compound; system; theory; remark; activation barrier (from the adsorbed state) [eV]
methylated amorphous SiO2 (a model of SiOCH), with 2.8 Si-CH3 and 1.4 OH per nm²; "reaction O-H* + Ru(acac)3 → O-Ru(acac)2* + Hacac (Ru(acac)3 = tris(acetylacetonato)ruthenium) at a full inhibitor layer of bis(dimethylamino)dimethylsilane (bound by SiMe2(NMe2)2 + H* → SiC4H12N* + C2H7N; 0.7 per nm²), 1.45 nm² cell"; rev-vdW-DF2//r2SCAN+rVV10; "not checked against measurements; crowded by its periodic images; one patch of a glass that a learned potential made; the slab may have a lower form"; 2.52